r²SCAN run on YInSc2Te2 [P4mm, No. 99] (remark: doubtful: the cell and its end members may not have kept one structure) finished: E_mix (ref. YScTe and InScTe, both P4/nmm) = 77.63 meV per atom
DFT-LDA run on Y3InSc4Te4 [I4mm, No. 107] (remark: doubtful: it includes the strain energy of another functional's geometry) finished: E_mix (ref. YScTe and InScTe, both P4/nmm) = 46.80 meV per atom